First-principles data

1. wurtzite-stannite copper cadmium germanium sulfide, holes: r²SCAN+SOC (remark: The undoped crystal's own electrons and holes change the coefficient by 10 μV/K or more up to 10¹⁹ per cm³ at 900 K, and the second set's often at heavier doping and lower temperature too. Those values hang on the gap, and on giving electrons and holes the same relaxation time. r2SCAN usually makes a gap too narrow. HSE06 gives these bands a gap of 1.67 eV) thermopower at 300 K for a doping level of 1e+18 cm⁻³ 520 μV/K, thermopower at 300 K for a doping level of 1e+19 cm⁻³ 326 μV/K, thermopower at 300 K for a doping level of 1e+20 cm⁻³ 163 μV/K, thermopower at 300 K for a doping level of 1e+21 cm⁻³ 77 μV/K
2. CuCdAlTe3 (copper cadmium aluminum telluride) (space group Cm), n-type carriers: HSE06+SOC thermopower at 300 K for a doping level of 1e+18 cm⁻³ -246 μV/K, thermopower at 300 K for a doping level of 1e+19 cm⁻³ -102 μV/K, thermopower at 300 K for a doping level of 1e+20 cm⁻³ -84 μV/K
3. Ba2Ca2Bi2Se (barium calcium bismuth selenide) (space group I4/mmm), n-type carriers: r²SCAN+SOC (remark: The undoped crystal's own electrons and holes change the coefficient by 10 μV/K or more up to 10¹⁸ per cm³ at 600 K and up to 10¹⁹ at 900 K, and the second set's often at heavier doping and lower temperature too. Those values hang on the gap, and on giving electrons and holes the same relaxation time. r2SCAN usually makes a gap too narrow. HSE06 gives these bands a gap of 0.45 eV) thermopower at 300 K for a doping level of 1e+18 cm⁻³ -332 μV/K, thermopower at 300 K for a doping level of 1e+19 cm⁻³ -155 μV/K, thermopower at 300 K for a doping level of 1e+20 cm⁻³ -54 μV/K
4. potassium iodide (space group Fm-3m), n-type carriers: r²SCAN+SOC thermopower at 300 K for a doping level of 1e+18 cm⁻³ -354 μV/K, thermopower at 300 K for a doping level of 1e+19 cm⁻³ -169 μV/K, thermopower at 300 K for a doping level of 1e+20 cm⁻³ -48 μV/K